Simulation summary

We ran r²SCAN+rVV10 on the ligand transfer F* + TiCl4 → Cl* + TiFCl3, which hands Cl to a top Zr atom (originally bonded to 6 F) on β-ZrF4(-111) slab (1.80 nm² supercell) and found that its chlorine-zirconium distance in the transition-state geometry, for the bond that forms is 2.40 Å, its titanium-fluorine distance in the transition-state geometry, for the bond that forms is 1.82 Å, its Ti-Cl separation at the saddle point (bond broken in the reaction) is 3.29 Å, its F-Zr separation at the saddle point (bond broken in the reaction) is 2.31 Å and its lower bound for the TS imaginary mode (magnitude) is 17 1/cm.